Computed values

Formula & Symmetry & Functional & Plasma frequency along the b axis [eV] & c-axis plasma energy ħω_p [eV] & Largest principal plasma frequency [eV] \\
\hline
MoO2F & P4/mmm & r2SCAN+rVV10 & 5.49 & 0.22 & 5.49 \\